DFT results

1. BrCaO2Pu (No. 11): r2SCAN+U Br 4p orbital occupancy per atom 5.5, Br 4p-band center vs. VBM (occupied states) -4.35 eV